Computed values

r²SCAN predicts that Na2SrSn4 in C2/c has a density of 4.75 g/cc, a signed distance to the hull of all other phases (positive above) of 15 meV atom⁻¹, a cohesive energy per atom of 2.81 eV per atom and a total DOS at the Fermi energy of 0.07 per eV per atom.
r²SCAN predicts that Ba$_6$In$_2$O (barium indium oxide) in P2$_1$/c has a density of 4.91 g/cc, a signed distance to the hull of all other phases (positive above) of 25 meV atom⁻¹, a cohesive energy per atom of 3.12 eV per atom and a total DOS at the Fermi energy of 0.79 per eV per atom.
r²SCAN gives AlTi4N3 in P63/mmc a density of 4.81 g/cc, a signed distance to the hull of all other phases (positive above) of -23 meV atom⁻¹, a cohesive energy per atom of 6.23 eV per atom and a total DOS at the Fermi energy of 0.15 per eV per atom. In the lab, AlTi4N3 (P63/mmc) shows a density of 4.76 g/cm³ (hexagonal, calculated from lattice parameters).
r²SCAN gives La3SbSe2 in Immm a density of 6.25 g/cc, a signed distance to the hull of all other phases (positive above) of 8 meV atom⁻¹ and a total DOS at the Fermi energy of 0.49 per eV per atom.
r²SCAN predicts that MnNiP (manganese nickel phosphide) in Pnma has a density of 6.71 g/cc, a signed distance to the hull of all other phases (positive above) of -60 meV atom⁻¹, a cohesive energy per atom of 4.39 eV per atom and a total DOS at the Fermi energy of 0.42 per eV per atom.
HSE gives Y2GaS in Cmcm a density of 5.18 g/cc and a signed distance to the hull of all other phases (positive above) of 0 meV atom⁻¹.
r²SCAN predicts that B$_2$MgO$_6$Ti in R$\bar{3}$ has a density of 3.47 g/cc, a signed distance to the hull of all other phases (positive above) of 13 meV atom⁻¹ and a cohesive energy per atom of 6.48 eV per atom.
r2SCAN+rVV10 predicts that TlHfTe$_2$ (thallium hafnium telluride) in P$\bar{3}$m1 has a density of 8.83 g/cc, a signed distance to the hull of all other phases (positive above) of 8 meV atom⁻¹, a cohesive energy per atom of 4.24 eV per atom and a total DOS at the Fermi energy of 0.39 per eV per atom.
r²SCAN gives SrZnGe in P-6m2 a density of 5.07 g/cc, a signed distance to the hull of all other phases (positive above) of 30 meV atom⁻¹, a cohesive energy per atom of 2.98 eV per atom and a total DOS at the Fermi energy of 0.34 per eV per atom.
r²SCAN predicts that Ag3VO4 in I-42m has a density of 6.01 g/cc, a signed distance to the hull of all other phases (positive above) of 37 meV atom⁻¹ and a cohesive energy per atom of 4.29 eV per atom.
r²SCAN gives HfPt in P-3m1 (no spin) a density of 16.96 g/cc, a cohesive energy per atom of 7.07 eV per atom and a total DOS at the Fermi energy of 0.623 per eV per atom.
r²SCAN gives Ga$_2$Se$_2$Te in I4$_1$md a density of 4.84 g/cc, a signed distance to the hull of all other phases (positive above) of -18 meV atom⁻¹ and a cohesive energy per atom of 3.22 eV per atom.